DFT-PBEsol run on antipolar Pbca phase of Hf₀.₅Zr₀.₅O₂ with Al substituted on 6.25% of the cation sites and 1.56% of the O sites vacant for charge compensation, ε_xx = ε_yy = +1% referred to the polar phase's (111) plane, this phase's own lowest-energy orientation, one SQS realization, Hf₁₅Zr₁₅Al₂O₆₃ (remark: not checked against measurements) finished: smallest pseudocubic lattice constant = 5.011 Å, middle pseudocubic lattice parameter = 5.068 Å, longest pseudocubic lattice parameter = 5.230 Å
DFT (LDA) run on Ta,N-codoped t-Hf₀.₅Zr₀.₅O₂ (P42/nmc) with 3.12% Ta on the cation sublattice and 1.56% N on the anion sublattice, cell and ions relaxed to zero stress, single Zr₁₆Hf₁₅TaO₆₃N SQS cell (remark: not checked against measurements) finished: smallest pseudocubic lattice constant = 5.017 Å, middle pseudocubic lattice parameter = 5.018 Å, longest pseudocubic lattice parameter = 5.107 Å
r2SCAN+rVV10 run on tetragonal P42/nmc Hf₀.₅Zr₀.₅O₂ with Ti substituting 6.25% of the cations, ε_xx = ε_yy = +2% referred to the polar phase's (111) plane, this phase's own lowest-energy orientation, one SQS realization, Hf₁₅Zr₁₅Ti₂O₆₄ (remark: not checked against measurements; the tetragonal cell is distorted, and is tetragonal only on average) finished: smallest pseudocubic lattice constant = 5.050 Å, middle pseudocubic lattice parameter = 5.103 Å, longest pseudocubic lattice parameter = 5.235 Å
DFT (r2SCAN) run on HfO₂ in the monoclinic P21/c phase, Nb substituting on 3.12% of cation sites and N on 1.56% of anion sites, cell and ions relaxed to zero stress, single Hf₃₁NbO₆₃N SQS cell (remark: not checked against measurements) finished: smallest pseudocubic lattice constant = 5.110 Å, middle pseudocubic lattice parameter = 5.176 Å, longest pseudocubic lattice parameter = 5.296 Å
DFT-PBEsol run on Si-doped antipolar orthorhombic Pbca ZrO₂ with 12.5% of the cation sites occupied by Si, cell and ions relaxed to zero stress, single Zr₂₈Si₄O₆₄ SQS cell (remark: not checked against measurements) finished: smallest pseudocubic lattice constant = 5.006 Å, middle pseudocubic lattice parameter = 5.077 Å, longest pseudocubic lattice parameter = 5.160 Å
DFT-PBEsol run on nonpolar Pbcn phase of HfO₂ with 3.12% of the cations replaced by La, 3.12% by Sc and 1.56% of the O atoms removed for charge neutrality, cell and ions relaxed to zero stress, single Hf₃₀LaScO₆₃ SQS cell (remark: not checked against measurements) finished: smallest pseudocubic lattice constant = 4.945 Å, middle pseudocubic lattice parameter = 5.196 Å, longest pseudocubic lattice parameter = 5.654 Å
r2SCAN+rVV10 run on monoclinic (P21/c) ZrO2 with Fe on 6.25% of the cation sites and compensating vacancies on 1.56% of the O sites, stress-free, one quasi-random Zr30Fe2O63 cell (remark: not checked against measurements) finished: smallest pseudocubic lattice constant = 5.131 Å, middle pseudocubic lattice parameter = 5.200 Å, longest pseudocubic lattice parameter = 5.298 Å
DFT (LDA) run on antipolar orthorhombic (Pbca) HfO2, clamped to the polar phase's (101) plane at -3% biaxial strain, in its own lowest orientation (remark: not checked against measurements) finished: smallest pseudocubic lattice constant = 4.828 Å, middle pseudocubic lattice parameter = 4.982 Å, longest pseudocubic lattice parameter = 5.171 Å
hybrid DFT (HSE06) run on dual cation-doped m-Hf₀.₅Zr₀.₅O₂ (P21/c) with Al on 12.5% and Ce on 6.25% of cation sites and charge-compensating vacancies on 3.12% of O sites, cell and ions relaxed to zero stress, single Hf₁₃Zr₁₃Al₄Ce₂O₆₂ SQS cell (remark: not checked against measurements) finished: smallest pseudocubic lattice constant = 5.115 Å, middle pseudocubic lattice parameter = 5.139 Å, longest pseudocubic lattice parameter = 5.309 Å
DFT (r2SCAN) run on tetragonal P42/nmc Hf₀.₅Zr₀.₅O₂ with Si substituting 6.25% of the cations, ε_xx = ε_yy = -2% referred to the polar phase's (111) plane, this phase's own lowest-energy orientation, one SQS realization, Hf₁₅Zr₁₅Si₂O₆₄ (remark: not checked against measurements; the tetragonal cell is distorted, and is tetragonal only on average) finished: smallest pseudocubic lattice constant = 5.061 Å, middle pseudocubic lattice parameter = 5.105 Å, longest pseudocubic lattice parameter = 5.240 Å
DFT (r2SCAN) run on antipolar orthorhombic (Pbca) Hf0.5Zr0.5O2 with Si on 9.38% of the cation sites, stress-free, one quasi-random Zr15Hf14Si3O64 cell (remark: not checked against measurements) finished: smallest pseudocubic lattice constant = 5.002 Å, middle pseudocubic lattice parameter = 5.089 Å, longest pseudocubic lattice parameter = 5.192 Å
r2SCAN+rVV10 run on antipolar orthorhombic (Pbca) HfO2 with Y on 6.25% of the cation sites and compensating vacancies on 1.56% of the O sites, with the dopants filling adjacent cation planes in turn, normal to the polar phase's b axis, fully relaxed Hf₃₀Y₂O₆₃ supercell finished: smallest pseudocubic lattice constant = 5.009 Å, middle pseudocubic lattice parameter = 5.074 Å, longest pseudocubic lattice parameter = 5.235 Å
r2SCAN+rVV10 run on antipolar Pbca phase of ZrO₂ with Gd substituted on 6.25% of the cation sites and 1.56% of the O sites vacant for charge compensation, ε_xx = ε_yy = +2% referred to the polar phase's (111) plane, this phase's own lowest-energy orientation, one SQS realization, Zr₃₀Gd₂O₆₃ (remark: not checked against measurements) finished: smallest pseudocubic lattice constant = 5.106 Å, middle pseudocubic lattice parameter = 5.156 Å, longest pseudocubic lattice parameter = 5.309 Å
r2SCAN+rVV10 run on Ge-doped m-ZrO₂ (P21/c), 6.25 cat% Ge, ε_xx = ε_yy = -2% referred to the polar phase's (001) plane, this phase's own lowest-energy orientation, one SQS realization, Zr₃₀Ge₂O₆₄ (remark: not checked against measurements) finished: smallest pseudocubic lattice constant = 4.941 Å, middle pseudocubic lattice parameter = 5.190 Å, longest pseudocubic lattice parameter = 5.364 Å
DFT (LDA) run on oxygen-deficient m-HfO₂, S.G. P21/c, 3.12% of the oxygen sublattice vacant without charge compensation, clamping: polar-phase (111) plane at -2% biaxial strain, orientation: lowest in energy for this phase, cell: Hf₃₂O₆₂ (remark: not checked against measurements; the monoclinic phase is strongly distorted) finished: smallest pseudocubic lattice constant = 4.977 Å, middle pseudocubic lattice parameter = 5.095 Å, longest pseudocubic lattice parameter = 5.268 Å
r2SCAN+rVV10 run on Si-doped m-HfO₂ (P21/c), 6.25 cat% Si, ε_xx = ε_yy = +2% referred to the polar phase's (001) plane, this phase's own lowest-energy orientation, one SQS realization, Hf₃₀Si₂O₆₄ (remark: not checked against measurements) finished: smallest pseudocubic lattice constant = 5.087 Å, middle pseudocubic lattice parameter = 5.094 Å, longest pseudocubic lattice parameter = 5.376 Å
DFT (LDA) run on O-deficient, Ba-doped monoclinic ZrO₂ (P21/c), 3.12% of cation sites holding Ba and 1.56% of O sites empty for charge neutrality, ε_xx = ε_yy = +1% referred to the polar phase's (111) plane, this phase's own lowest-energy orientation, one SQS realization, Zr₃₁BaO₆₃ (remark: not checked against measurements) finished: smallest pseudocubic lattice constant = 4.914 Å, middle pseudocubic lattice parameter = 5.066 Å, longest pseudocubic lattice parameter = 5.284 Å
DFT (LDA) run on antipolar orthorhombic (Pbca) HfO2 with Sm on 12.5% of the cation sites and compensating vacancies on 3.12% of the O sites, stress-free, one quasi-random Hf28Sm4O62 cell (remark: not checked against measurements) finished: smallest pseudocubic lattice constant = 5.031 Å, middle pseudocubic lattice parameter = 5.079 Å, longest pseudocubic lattice parameter = 5.167 Å
DFT (r2SCAN) run on O-deficient, Mn-doped monoclinic Hf₀.₅Zr₀.₅O₂ (P21/c), 9.38% of cation sites holding Mn and 4.69% of O sites empty for charge neutrality, cell and ions relaxed to zero stress, single Zr₁₅Hf₁₄Mn₃O₆₁ SQS cell (remark: not checked against measurements) finished: smallest pseudocubic lattice constant = 5.152 Å, middle pseudocubic lattice parameter = 5.162 Å, longest pseudocubic lattice parameter = 5.316 Å
DFT-PBEsol run on tetragonal (P42/nmc) HfO2 with Er on 6.25% of the cation sites and compensating vacancies on 1.56% of the O sites, clamped to the polar phase's (111) plane at -2% biaxial strain, in its own lowest orientation, one quasi-random Hf30Er2O63 cell (remark: not checked against measurements; the tetragonal cell is distorted, and is tetragonal only on average) finished: smallest pseudocubic lattice constant = 5.068 Å, middle pseudocubic lattice parameter = 5.086 Å, longest pseudocubic lattice parameter = 5.204 Å
r2SCAN+rVV10 run on HfO₂ in the tetragonal P42/nmc phase with 6.25% aluminum and 6.25% niobium substitution on the cation sublattice, ε_xx = ε_yy = -2% referred to the polar phase's (001) plane, this phase's own lowest-energy orientation, one SQS realization, Hf₂₈Al₂Nb₂O₆₄ (remark: not checked against measurements; the tetragonal cell is distorted, and is tetragonal only on average) finished: smallest pseudocubic lattice constant = 4.879 Å, middle pseudocubic lattice parameter = 5.130 Å, longest pseudocubic lattice parameter = 5.260 Å
r2SCAN+rVV10 run on O-deficient, Be-doped monoclinic Hf₀.₅Zr₀.₅O₂ (P21/c), 3.12% of cation sites holding Be and 1.56% of O sites empty for charge neutrality, cell and ions relaxed to zero stress, single Zr₁₆Hf₁₅BeO₆₃ SQS cell (remark: not checked against measurements) finished: smallest pseudocubic lattice constant = 5.104 Å, middle pseudocubic lattice parameter = 5.198 Å, longest pseudocubic lattice parameter = 5.287 Å
DFT-PBEsol run on strontium-doped tetragonal HfO₂ (space group P42/nmc) with Sr on 3.12% of its cation sites and compensating vacancies on 1.56% of its O sites, cell and ions relaxed to zero stress, single Hf₃₁SrO₆₃ SQS cell (remark: not checked against measurements; the tetragonal cell is distorted, and is tetragonal only on average) finished: smallest pseudocubic lattice constant = 5.081 Å, middle pseudocubic lattice parameter = 5.085 Å, longest pseudocubic lattice parameter = 5.167 Å
DFT-PBEsol run on antipolar Pbca phase of Hf₀.₅Zr₀.₅O₂ with Lu substituted on 6.25% of the cation sites and 1.56% of the O sites vacant for charge compensation, cell and ions relaxed to zero stress, single Hf₁₅Zr₁₅Lu₂O₆₃ SQS cell (remark: not checked against measurements) finished: smallest pseudocubic lattice constant = 5.018 Å, middle pseudocubic lattice parameter = 5.082 Å, longest pseudocubic lattice parameter = 5.240 Å
DFT (LDA) run on zinc-doped tetragonal ZrO₂ (space group P42/nmc) with Zn on 3.12% of its cation sites and compensating vacancies on 1.56% of its O sites, ε_xx = ε_yy = 0% referred to the polar phase's (111) plane, this phase's own lowest-energy orientation, one SQS realization, Zr₃₁ZnO₆₃ (remark: not checked against measurements) finished: smallest pseudocubic lattice constant = 5.037 Å, middle pseudocubic lattice parameter = 5.037 Å, longest pseudocubic lattice parameter = 5.123 Å
DFT-PBEsol run on O-deficient orthorhombic Pca2_1 Hf₀.₅Zr₀.₅O₂ with uncompensated vacancies on 1.56% of the O sites, ε_xx = ε_yy = -2% referred to the polar phase's (001) plane, this phase's own lowest-energy orientation, one SQS realization, Hf₁₆Zr₁₆O₆₃ (remark: not checked against measurements) finished: smallest pseudocubic lattice constant = 4.934 Å, middle pseudocubic lattice parameter = 5.136 Å, longest pseudocubic lattice parameter = 5.256 Å
DFT (r2SCAN) run on HfO₂ in the tetragonal P42/nmc phase with 12.5% gallium and 12.5% tantalum substitution on the cation sublattice, cell and ions relaxed to zero stress, single Hf₂₄Ga₄Ta₄O₆₄ SQS cell (remark: not checked against measurements; the tetragonal cell is distorted, and is tetragonal only on average) finished: smallest pseudocubic lattice constant = 5.015 Å, middle pseudocubic lattice parameter = 5.027 Å, longest pseudocubic lattice parameter = 5.309 Å
DFT (LDA) run on indium-doped tetragonal ZrO₂ (space group P42/nmc) with In on 6.25% of its cation sites and compensating vacancies on 1.56% of its O sites, ε_xx = ε_yy = +2% referred to the polar phase's (111) plane, this phase's own lowest-energy orientation, one SQS realization, Zr₃₀In₂O₆₃ (remark: not checked against measurements; the tetragonal cell is distorted, and is tetragonal only on average) finished: smallest pseudocubic lattice constant = 5.075 Å, middle pseudocubic lattice parameter = 5.078 Å, longest pseudocubic lattice parameter = 5.177 Å
DFT (r2SCAN) run on C-doped m-ZrO₂ (P21/c), 3.12 cat% C, cell and ions relaxed to zero stress, single Zr₃₁CO₆₄ SQS cell (remark: not checked against measurements) finished: smallest pseudocubic lattice constant = 5.171 Å, middle pseudocubic lattice parameter = 5.206 Å, longest pseudocubic lattice parameter = 5.342 Å
hybrid DFT (HSE06) run on magnesium-doped tetragonal ZrO₂ (space group P42/nmc) with Mg on 6.25% of its cation sites and compensating vacancies on 3.12% of its O sites, cell and ions relaxed to zero stress, single Zr₃₀Mg₂O₆₂ SQS cell (remark: not checked against measurements) finished: smallest pseudocubic lattice constant = 5.075 Å, middle pseudocubic lattice parameter = 5.079 Å, longest pseudocubic lattice parameter = 5.164 Å
DFT-PBEsol run on tetragonal P42/nmc ZrO₂, coherent with the (101) plane of the polar phase at 0% biaxial strain, in its own most stable orientation (remark: not checked against measurements) finished: smallest pseudocubic lattice constant = 5.051 Å, middle pseudocubic lattice parameter = 5.077 Å, longest pseudocubic lattice parameter = 5.189 Å
DFT-PBEsol run on ZrO₂:Sc (Pca2₁, 6.25% cation-site substitution, 1.56% of O sites vacant for charge balance), ε_xx = ε_yy = +2% referred to the polar phase's (001) plane, this phase's own lowest-energy orientation, one SQS realization, Zr₃₀Sc₂O₆₃ (remark: not checked against measurements) finished: smallest pseudocubic lattice constant = 4.989 Å, middle pseudocubic lattice parameter = 5.151 Å, longest pseudocubic lattice parameter = 5.351 Å